CsNaLiAlO3 (Cc), Na vacancy defect | the study of a defect (r²SCAN, against HSE06's band edges, with one trapped carrier's self-interaction removed) | defect's formation energy in mid-gap, under the growth that favours it: -0.05 eV
Ba12Lu22AgScO48 (P1) | r²SCAN | formation energy: -3.42 eV per atom